- amorphous In-Ga-Zn oxide (In:Ga:Zn = 1:3:2), In atom (with a share of the trapped electrons; neighbours O at 2.16, 2.25, 2.27 and 2.28 Å; nearest metal Zn at 2.72 Å; 1.8 Å from the defect) at an O vacancy (charge 0; the missing O was bonded to 2 In and 2 Zn; nearest metals Zn at 1.4 Å, In at 1.8 Å, Zn at 2.3 Å, In at 3.1 Å and Zn at 3.2 Å): r2SCAN meta-GGA (remark: a learned potential made the glass) Δn_s in the atomic sphere relative to the same atom without the defect 0.14
- AuAl2 (Fm-3m), Ti on Al's site, rich limits set by the pure elements or spontaneous vacancies, ignoring other compounds: PBEsol on r2SCAN geometries (remark: not checked against measurements) Ti impurity formation energy in the Au-rich limit, referenced to bulk Ti -0.10 eV, Ti impurity formation energy in the Al-rich limit, referenced to bulk Ti 0.58 eV
- bare Ge(100) in the p(2×2) buckled-dimer reconstruction, N atom (bonded to 2 H and N) of intact adsorbed N2H4, adsorbed at an areal density of 0.78/nm²: r2SCAN ΔSCF on r2SCAN+rVV10 geometries (remark: not checked against measurements) initial-state N 1s binding energy shift with respect to N bound to 2 H and another N in gaseous N2H4 1.99 eV
- bare MgO(100) surface, B atom (in B2H6; bonded to 4 H) of reacted B2H6 (rearranged), adsorbed at an areal density of 0.71/nm²: HSE06 ΔSCF on r2SCAN+rVV10 geometries (remark: not checked against measurements; other products may be lower) ΔE_B(B 1s) relative to B coordinated by 4 H and one B in B2H6 gas -3.73 eV
- In-Ga-Zn oxide (amorphous, 3:2:1 metal atomic ratio), Ga atom (bonded to 4 O at 1.80 to 1.88 Å), non-defective cell, melt-quench realization 8: LAK on r2SCAN geometries (remark: such values missed their lab check; a learned potential made the glass; the sign means little, as η is near 1) ⁷¹Ga quadrupole coupling C_Q (eQV_zz/h) -15.5 MHz
- amorphous Ga-Zn oxide (Ga:Zn = 1:2), O atom (bonded to 1 Ga and 2 Zn; 2.14 Å from the defect) at an O vacancy with one H 4.0 Å away (charge -1; as H on metal; the missing O was bonded to 1 Ga and 2 Zn; the metals nearest to the vacant site are Zn at 1.4 Å, Zn at 1.7 Å, Ga at 2.1 Å, Ga at 3.1 Å and Zn at 3.2 Å): r2SCAN meta-GGA (remark: not checked against measurements; a learned potential made the glass; metals trap two of the electrons, and in HSE06 such forms are almost never as stable as charge +1; without the cell's charged background, about 0.2 eV higher per unit of positive charge; with the core hole its sign may differ) initial-state O 1s core-level binding energy shift relative to the O average in the defect-free film -0.24 eV, ΔE_B(O 1s, initial state) with respect to the same site in the defect-free cell -0.04 eV
- reaction Ru(cod)(CO)3* → Ru(cyclo[CCH2CH2CHCHCH2CH2CH])(CO)3* + H* on Ru(0001) precovered with 7.5 O per nm², 1.59 nm² cell, cod: 1,5-cyclooctadiene: harmonic transition-state theory on r2SCAN+rVV10//rev-vdW-DF2 (remark: the same calculation in rev-vdW-DF2 missed its lab check on clean surfaces' barriers; a ligand is bound by another atom than usual; may be too fast, as any rise to the separated fragments isn't counted) log10 of the forward rate coefficient in s⁻¹ at 200 °C 7.1, log10 of the forward rate coefficient in s⁻¹ at 300 °C 8.0, log10 of the forward rate coefficient in s⁻¹ at 400 °C 8.7
- elementary step AlO* → Al* + O* on Al/Ru-terminated RuAl(110): r2SCAN+rVV10//rev-vdW-DF2 (remark: the same calculation in rev-vdW-DF2 missed its lab check; the slab's lower magnetic state isn't used) activation barrier relative to the adsorbed reactant 0.21 eV